DFT results

Within vdW-DF2, Cd4SeS3 [P-43m] is found to have a volume of 29.0 Å³ per atom.